PBEsol ΔSCF on r2SCAN+rVV10 geometries run on fluorinated bixbyite Y2O3(111) slab with 3.1 bridge-site F atoms per nm² of surface, C atom (in C2H5S; bonded to 2 H, C and S) of reacted EtSH (split into C2H5S (on Y) and H (on O)), θ = 0.52 nm⁻² (remark: its lab check passed, but had no case like this; other products may be lower) finished: core-level C 1s binding energy (from the vacuum level of the adsorbate-free surface, calibrated to one measured line) = 290.01 eV
RPBE ΔSCF on r2SCAN+rVV10 geometries run on pristine Cu(111), C atom (bonded to 4 Cl) of intact adsorbed CCl4, θ = 1.14 nm⁻² (remark: its lab check passed, but had no case like this; at best metastable, as a reacted form is lower) finished: core-level C 1s binding energy (from the Fermi level, calibrated to one measured line) = 288.30 eV
PBEsol ΔSCF on r2SCAN+rVV10 geometries run on Ru(0001)-p(2×2)-O (θ = 1/4, hcp sites), C atom (in CH3; bonded to 3 H, and to Ru of the surface) of reacted Hf(MeCp)2Me(OMe) (split into C13H17HfO (on O) and CH3 (on Ru)), θ = 0.57 nm⁻² (remark: its lab check passed, but had no case like this; other products may be lower) finished: core-level C 1s binding energy (from the Fermi level, calibrated to one measured line) = 282.69 eV
r2SCAN ΔSCF on r2SCAN+rVV10 geometries run on clean m-HfO2(001), C atom (bonded to 3 H and In; one of 2 alike) of intact adsorbed InMe3, θ = 0.95 nm⁻² (remark: its lab check passed, but had no case like this; the surface is metastable, as it has a lower form) finished: core-level C 1s binding energy (from the vacuum level of the adsorbate-free surface, calibrated to one measured line) = 289.32 eV
PBEsol ΔSCF on r2SCAN+rVV10 geometries run on pristine Co(0001), C atom (in CO; bonded to O, and to 3 Co of the surface; one of 2 alike) of the adsorbed product of the step W(CO)5* → W(CO)4* + CO* (earlier: W(CO)6 dissociates at its bond to CO), θ = 1.19 nm⁻² (remark: its lab check passed, but had no case like this; the product may have lower forms) finished: core-level C 1s binding energy (from the Fermi level, calibrated to one measured line) = 285.41 eV
HSE06 ΔSCF on r2SCAN+rVV10 geometries run on ZrO2(001) (monoclinic, hydroxylated, bridging OH at 7.5 nm⁻²), C atom (in C7H11HfN; bonded to H, 2 C and Hf; one of 5 alike) of the adsorbed product of the step O-H* + O-Hf(C5H5)(NMe2)2* → (O)2Hf(C5H5)(NMe2)* + HNMe2 (earlier: HfCp(NMe2)3 binds at O-H and loses NMe2 as HNMe2), θ = 0.93 nm⁻² (remark: its lab check passed, but had no case like this; the product may have lower forms) finished: core-level C 1s binding energy (from the vacuum level of the adsorbate-free surface, calibrated to one measured line) = 289.81 eV
r2SCAN ΔSCF on r2SCAN+rVV10 geometries run on Ir(111), with a quarter layer of O in fcc hollows (2×2), C atom (bonded to 3 H, and to Ir of the surface) of intact adsorbed CH3, coverage 0.98 per nm² finished: core-level C 1s binding energy (from the Fermi level, calibrated to one measured line) = 282.35 eV
r2SCAN ΔSCF on r2SCAN+rVV10 geometries run on bare RuAl(110), C atom (bonded to H, 2 C and Ru; C-C 1.50 to 1.51 Å, C-Ru 2.14 Å) of intact adsorbed RuCp2, coverage 1.00 per nm² (remark: its lab check passed, but had no case like this; partly dissociated, with a bond stretched by over 18%; at best metastable, as a reacted form is lower) finished: core-level C 1s binding energy (from the Fermi level, calibrated to one measured line) = 283.85 eV